crystal; system; functional; remark; result
reaction Cu(hfac)2* → Cu(CF3C(O)CC(CF3)O)(hfac)* + H* on Al-terminated θ-CuAl2(001) precovered with 3.8 C2H5 per nm²; 1.83 nm² cell, hfac: hexafluoroacetylacetonate; harmonic transition-state theory on RPBE//rev-vdW-DF2; "the surface itself rearranges; the barrier may be too high, as the path starts above the reactants' lowest state; the layer rearranges into a higher form than its reference, and a lower one may exist; may be too fast, as any rise to the separated fragments isn't counted; the reactant is unbound in this method, so this means little"; "decadic logarithm of the forward rate coefficient in s⁻¹ at 200 °C -9.9; decadic logarithm of the forward rate coefficient in s⁻¹ at 300 °C -5.8; decadic logarithm of the forward rate coefficient in s⁻¹ at 400 °C -3.0"
β-Si3N4(0001) functionalized with 6.0 NH2 and 6.0 NH per square nanometer; "reaction N-SiH2(NEt2)* + H → N-SiH(NEt2)* + H2 (hydrogen abstraction by a radical; following N-H* + SiH2(NEt2)2 → N-SiH2(NEt2)* + HNEt2; the grafted Si is bonded to one NH of the surface), 1.50 nm² cell"; r2SCAN+rVV10; -; post-step minus pre-step surface dipole moment per cell (outward positive, any released gas excluded) 0.00 e Å